cubic yttrium(III) oxide, oxygen–oxygen defect pair (O_i–O_i), charge +1, spin 1/2, about C1 symmetry, nucleus: O with 1 O at 1.46 Å and 3 Y at 2.22 to 2.37 Å, part of the defect, 3.72 Å from the atom with the most spin | r²SCAN on HSE06 geometries | quadrupole coupling eQVzz/h of ¹⁷O -18.8 MHz | net spin on the atom (in its Voronoi cell) 0.002 electrons
Ca at the Σ5 (001) twist grain boundary in bcc Mo, substituting on the most open Mo site, one solute atom per 0.99 nm² | r²SCAN (remark: this method missed its lab check) | segregation energy from a substitutional site in bulk Mo (negative if bound) -1.15 eV
monoclinic zirconium oxide, silicon–chlorine defect pair (SiZr–ClO), charge 0, spin 1/2, on the O site with 3 Zr at a mean 2.09 Å, about C1 symmetry, nucleus: Zr with 7 O at 2.07 to 2.27 Å, 3.18 Å from the atom with the most spin | r²SCAN on HSE06 geometries (remark: hardly checked against measurements for such a metal; this charge is never the stable one; the orbital term is left out, and may be large; the isotropic part lacks core polarization; in a test radical the isotropic part was over 25% off the all-electron value) | axial ⁹¹Zr hyperfine coupling b (A∥ = a + 2b) -6.60 MHz
fluorinated rutile GeO2(110), with 5.6 terminal F and 5.6 bridging F per nm², recoil ejection of Ge from the surface, outward normal kick of 17.16 eV, Ge site with 4 Ge-O and 2 Ge-F bonds to the surface, 1.96 Å down from the uppermost atom, 1.07 nm² surface cell at 0 K, one trajectory | r²SCAN molecular dynamics | gain in potential energy (at 94.39 fs) 11.04 eV | gain in potential energy (at 111.81 fs) 11.28 eV | gain in potential energy (at 129.59 fs) 11.22 eV
tetragonal AlInP2 (space group P-4m2), rhodium on the aluminum site (RhAl) | HSE (remark: a lower state may be missing) | zero phonon line (electron capture at charge 0) 1.18 eV | relaxation energy (electron capture at charge 0) 0.20 eV | mean phonon energy (electron capture at charge 0) 37 meV | lower bound on the Huang Rhys factor (electron capture at charge 0) 5.4 | classical barrier to nonradiative capture (electron capture at charge 0) 1.22 eV | emission peak if radiative (electron capture at charge 0) 0.98 eV
the gas-phase abstraction Co(acac)2 + O → Co(CH3C(O)CHC(CH2)O)(acac) + OH, acac: acetylacetonate | r²SCAN-D4//ωB97X-D3(BJ) (remark: the same calculation in ωB97M-V missed its lab check on transition metals' reaction enthalpies) | reaction enthalpy at 298 K -67.8 kJ/mol
SiO2-on-Si3N4 structure, Si atom (bonded to 3 O at 1.62 to 1.68 Å and 1 Si at 2.48 Å; 1.3 Å from the defect's centre; 3.9 Å into the amorphous SiO2 from the interface) at an O vacancy (charge 0; 5.1 Å into the amorphous SiO2 from the interface) in a stack | PBEsol ΔSCF on HSE06 geometries (remark: atoms' shifts narrowly missed their lab check; one small model of the interface; the frozen core made Si's shifts 12% too large in test molecules; includes this model's interface dipole) | core-level Si 2p binding-energy shift (relative to the mean line inside the amorphous Si3N4 without the defect) 0.97 eV | initial-state part of the Si 2p shift (relative to the mean line inside the amorphous Si3N4 without the defect) 0.49 eV | final-state (screening) part of the Si 2p shift (relative to the mean line inside the amorphous Si3N4 without the defect) 0.48 eV
amorphous InZnO_x (In/Zn = 2/1), In atom (bonded to 6 O; 3.61 Å from the defect) at an O vacancy (charge +2; the missing O was bonded to 3 In; nearest metals In at 2.3 Å, In at 2.7 Å, In at 2.8 Å, Zn at 2.9 Å and Zn at 3.0 Å) | r²SCAN (remark: such values missed their lab check, which had only other elements; a learned potential made the glass; includes a lasting rearrangement of the glass) | quadrupole coupling C_Q of ¹¹⁵In 295 MHz | field-gradient asymmetry η 0.65
4H-silicon carbide, defect pair of vanadium on the silicon site and a silicon antisite on the carbon site, 4H polytype, charge +2, spin 1/2, on the hexagonal site of C and the hexagonal site of Si, about Cs symmetry, nucleus: C with 4 Si at 1.86 to 1.89 Å, 4.03 Å from the atom with the most spin | r²SCAN on HSE06 geometries (remark: in a test radical the isotropic part was over 25% off the all-electron value) | isotropic ¹³C hyperfine coupling a 6.22 MHz | axial ¹³C hyperfine coupling b (A∥ = a + 2b) 0.98 MHz
reaction Hf(HN(CH3)2)(N(CH3)2)3N* → Hf(N(CH3)2)3N* + HN(CH3)2* on Hf/N-terminated HfN(100) | optB88-vdW//rev-vdW-DF2 (remark: this method puts whole depositions too far uphill) | reaction energy (each species adsorbed separately) -0.34 eV
aqueous conversion of [Ru(NO3)(OH)3(H2O)2] (octahedral, triplet, ligand bound by 1 O) to [Ru(NO3)(OH)3(H2O)2] (octahedral, singlet, ligand bound by 1 O), ligand, in any protonation state: nitrate | PBE0-D3(BJ)/SMD//B3LYP-D4 with no outer waters (remark: not checked against measurements) | standard Gibbs energy change at 25 °C 18.5 kJ/mol
CdI2-type hafnium disulphide, cobalt on the hafnium site (CoHf) | r²SCAN+rVV10 | unpaired electrons (charge 0) 1 | unpaired electrons (charge -1) 0.0 | local moment on the Co atom (charge 0, in its PAW sphere) 1.19 μB
a free-standing (101) film of 8 cation layers cut from polar orthorhombic (Pca21) Hf0.5Zr0.5O2, polar axis c, Hf and Zr in alternate planes, with 3 HF taken up on each face per 37 Å² cell | r²SCAN+rVV10 (remark: not checked against measurements; it may have no barrier to the lower form; only metastable) | spacing between cation layers 1 and 2 (counted from the polarization's positive face) 1.732 Å | spacing between cation layers 2 and 3 (counted from the polarization's positive face) 1.857 Å | spacing between cation layers 3 and 4 (counted from the polarization's positive face) 1.847 Å | spacing between cation layers 4 and 5 (counted from the polarization's positive face) 1.832 Å | spacing between cation layers 5 and 6 (counted from the polarization's positive face) 1.843 Å | spacing between cation layers 6 and 7 (counted from the polarization's positive face) 1.830 Å
(101) face of α-cristobalite (SiO2) bearing 4.9 single silanols (≡Si–OH) per square nanometre, reaction Si-O-H* + InMe3 → Si-O-InMe2* + CH4 (next cycle's ligand exchange; following O-H* + SiCl4 → O-SiCl3* + HCl and then O-SiCl3* + H2O → O-SiCl2(OH)* + HCl and then O-SiCl2(OH)* + H2O → O-SiCl(OH)2* + HCl and then O-SiCl(OH)2* + H2O → O-Si(OH)3* + HCl; the grafted Si is bonded to one O of the surface), simulation box cross-sectional area: 1.63 nm2 | transition-state theory on HSE06-D3(BJ)//r²SCAN+rVV10 with a CCSD(T) cluster correction (remark: r2SCAN+rVV10 missed its lab check on barriers) | log10 of the rate constant of crossing the barrier in s⁻¹ (from the adsorbed state, 300 °C) 6.3 | log10 of the rate constant of crossing the barrier in s⁻¹ (from the adsorbed state, 400 °C) 7.3
antipolar orthorhombic (Pbca) Hf0.5Zr0.5O2 doped with 3.12 cat.% Sr, charge-compensated by oxygen vacancies on 1.56% of the O sites, epitaxial constraint: polar phase (111), biaxial strain +1%, orientation of lowest energy for this phase, 1 SQS, Zr16Hf15SrO63 | GGA-PBEsol (remark: not checked against measurements) | shortest edge of the pseudocubic cell 5.051 Å | middle edge of the pseudocubic cell 5.104 Å | longest edge of the pseudocubic cell 5.272 Å
a single S adatom on Zr(0001) | GGA-PBEsol (remark: the same calculation in r2SCAN+rVV10 missed its lab check on barriers) | hopping diffusion barrier in the easiest direction 0.122 eV
monoclinic hafnium dioxide, hydrogen–tungsten defect pair (H_i–W_Hf), μ_tot(q = +2) = 1 μB, μ_tot(q = +1) = 2 μB, q = +1 in a metastable atomic configuration | HSE (remark: the pair isn't bound at some charges) | mass-weighted displacement ΔQ between the charge states (+2/+1) 1.71 amu^½ Å | largest displacement of an atom between the charge states (+2/+1) 0.11 Å
zinc-blende ZnS(110), with one H2S for each top Zn, a third of them split into SH and H, band of the symmetric C-H stretch of CH3 bonded to Si (3 modes per cell) at the reacting site after the step S-H* + SiMe3(NMe2) → S-SiMe3* + HNMe2, 1.2 nm² cell | r²SCAN+rVV10 (remark: the product may have lower forms) | mean length of the stretching bonds 1.094 Å | Cartesian force constant between the bond's two atoms (along the bond) 30.1 eV/Å²
clean NiSi(010) (Pnma setting, b the shortest axis), surface Si atom (bonded to 4 Ni and Si, and to Si of the adsorbate; 0.1 Å above the adsorbate-free surface's top heavy atom; one of 2 alike) beside intact adsorbed SiCl2, at a coverage of 0.89/nm² | r²SCAN ΔSCF on r²SCAN+rVV10 geometries (remark: its lab check passed, but had no case like this; the thin slab distorts; the surface is metastable, as it has a lower form; at best metastable, as a reacted form is lower) | core-level Si 2p3/2 binding energy (from the Fermi level, calibrated to one measured line) 99.04 eV | core-level Si 2p3/2 binding-energy shift (relative to the substrate's own line) -0.52 eV | initial-state part of the Si 2p3/2 shift (relative to the substrate's own line) -0.46 eV | final-state (screening) part of the Si 2p3/2 shift (relative to the substrate's own line) -0.06 eV
C (space group Fd-3m), S on C's site next to a vacancy of C, in the lowest form on its migration path | GGA-PBEsol (remark: the same calculation in r2SCAN missed its lab check) | lowest principal value of the elastic dipole (positive if it expands the crystal) (charge 0) -26.9 eV | middle principal value of the elastic dipole (positive if it expands the crystal) (charge 0) 18.7 eV | highest principal value of the elastic dipole (positive if it expands the crystal) (charge 0) 18.7 eV
gallium(III) phosphide, hafnium on the gallium site (HfGa), charge -1, spin 1, about C3v symmetry, nucleus: Ga with 4 P at 2.34 to 2.37 Å, 3.89 Å from the atom with the most spin, mean of 6 alike | PBEsol on HSE06 geometries | net spin on the atom (in its Voronoi cell) 0.030 electrons
gallium(III) nitride, platinum interstitial (Pt_i), charge +1, spin 1/2, about C1 symmetry, nucleus: Ga with 4 N at 1.89 to 2.10 Å and 1 Pt at 2.45 Å, 2.45 Å from the atom with the most spin | r²SCAN on HSE06 geometries (remark: the isotropic part lacks core polarization; in a test radical the isotropic part was over 25% off the all-electron value) | isotropic ⁶⁹Ga hyperfine coupling a -94.2 MHz | axial ⁶⁹Ga hyperfine coupling b (A∥ = a + 2b) 2.92 MHz
reactant complex of the gas-phase protolysis ScCp2Cl + HCOOH → Sc(HCOO)Cp2 + HCl, multiplicity: singlet | ωB97M-V//ωB97X-D3(BJ) (remark: not checked against measurements) | enthalpy at 298 K relative to the separated reactants -110.4 kJ/mol
N2O on CH2CHCH2/Ru(0001) at a precoverage of 2.9 CH2CHCH2/nm², slab area 1.02 × 10⁻¹⁴ cm² per cell | RPBE//rev-vdW-DF2 (remark: the same calculation in rev-vdW-DF2 missed its lab check on clean surfaces) | adsorption energy (negative if bound) -0.26 eV
CuAu-I ordered InGaAs2 (space group P-4m2), Re on Ga's site, net spin 1 μB at charge +1 and 0 μB at charge 0 | r²SCAN (remark: one charge would lose its carrier to a band; such barriers missed their lab check, and real ones can be far lower) | classical capture barrier from the configuration-coordinate curves (electron capture at charge +1) 0.02 eV | Marcus capture barrier (electron capture at charge +1) 0.02 eV | classical capture barrier from the configuration-coordinate curves (hole capture at charge 0) 0.26 eV | Marcus capture barrier (hole capture at charge 0) 0.23 eV
CH3(ads) on Ni2Al3(10-11) with Al termination | detailed balance with unit sticking on optB88-vdW//rev-vdW-DF2 (remark: the same calculation in rev-vdW-DF2 missed its lab check on binding energies) | log10 of the desorption rate constant in s⁻¹ (200 °C) -11.3 | log10 of the desorption rate constant in s⁻¹ (300 °C) -6.7 | log10 of the desorption rate constant in s⁻¹ (400 °C) -3.4
vapor-phase conversion of TiCl4 and GeH3 into TiCl3 and GeH3Cl by an abstraction mechanism | collision-limit rate theory on ωB97M-V//ωB97X-D3(BJ) (remark: not checked against measurements; no saddle was found, and the real rate may be far lower) | log10 of an upper bound on the rate constant in cm³ molecule⁻¹ s⁻¹ (100 °C, high-pressure limit) -9.5 | log10 of an upper bound on the rate constant in cm³ molecule⁻¹ s⁻¹ (200 °C, high-pressure limit) -9.5 | log10 of an upper bound on the rate constant in cm³ molecule⁻¹ s⁻¹ (300 °C, high-pressure limit) -9.4 | log10 of an upper bound on the rate constant in cm³ molecule⁻¹ s⁻¹ (400 °C, high-pressure limit) -9.4
Si(100)-(2×1), with one Cl on each dimer atom, etch step (*Si)2(*SiCl)SiCl → the surface without it + SiCl2(g) (SiCl2 leaving, with its neighbour's Cl; doped with As; As in place of a subsurface Si, two bonds from the site), 1.18 nm² cell | r²SCAN+rVV10 (remark: this method missed its lab check on desorption; a state is metallic, and so sensitive to the k-mesh; for the first to leave a perfect terrace; for very heavy doping, and the dopant's effect is uncertain by about 0.1 eV) | reaction energy (to the separated products) 4.97 eV
amorphous InGaZnO4 of low density (5.53 g/cm³), In atom (bonded to 5 O; 3.74 Å from the defect) at an O vacancy with one H 4.3 Å away (charge +1; as H on metal; the missing O was bonded to 3 Ga and 1 Zn; the metals nearest to the vacant site are Ga at 2.1 Å, Zn at 2.2 Å, Ga at 2.4 Å, Ga at 2.5 Å and Ga at 3.1 Å) | HSE06 on r²SCAN geometries (remark: such values missed their lab check, which had only other elements; a learned potential made the glass; the structure isn't a minimum in HSE06) | quadrupole coupling C_Q of ¹¹⁵In 255 MHz
the reaction Si3H8* → SiH3SiHSiH3* + H* on Si-terminated Mo3Si(110) precovered with 17.0 O per nm², 1.35 nm² cell | harmonic transition-state theory on optB88-vdW//rev-vdW-DF2 (remark: the same calculation in rev-vdW-DF2 missed its lab check on clean surfaces' barriers; the layer has a lower arrangement that the search missed; the saddle has no imaginary mode on a rigid slab; the surface itself rearranges; counts from the reactant's rearranged layer; the top may be too high, as its layer is in a higher form than the reactant's; the search may have missed a lower arrangement of the layer; may include a further rebuilding of the surface; may be too fast, as any rise to the separated fragments isn't counted) | log10 of the reaction probability per collision from the gas (300 °C, if the layer doesn't block it) -11.4
the reaction Co(EtCp)2* → Co(cyclo[C(CHCH3)CHCHCHCH])(EtCp)* + H* on Si-terminated CoSi2(111) precovered with 8.1 H per nm², 1.49 nm² cell | harmonic transition-state theory on r²SCAN+rVV10//rev-vdW-DF2 (remark: the same calculation in rev-vdW-DF2 missed its lab check on clean surfaces' barriers; the layer has a lower arrangement that the search missed; may be too fast, as any rise to the separated fragments isn't counted) | log10 of the forward rate constant in s⁻¹ (200 °C) 1.2 | log10 of the forward rate constant in s⁻¹ (300 °C) 3.3 | log10 of the forward rate constant in s⁻¹ (400 °C) 4.7
Ti_Al at the RuAl(110)/α-quartz SiO2(0001) coincidence interface with O-terminated SiO2, area per solute 1.26 nm², supercell with 10:6 surface cells, rotation angle 0°, in-plane strains in SiO2 of 1.1% and -1% | r²SCAN (remark: this method missed its lab check; an idealized interface, with no sites tried inside the SiO2; the partner has distorted; may not be fully relaxed; the host has moments that may be an artifact; the interface was relaxed in a higher electronic state; the conductor would break within itself first; the fracture surfaces are metastable; the bare oxygen-rich face may have a lower form) | Rice-Wang change in the work of separation per solute atom (negative if embrittling) (solute on the RuAl fracture surface) 0.57 eV | change in the work of separation per area (solute on the RuAl fracture surface) 0.07 J/m²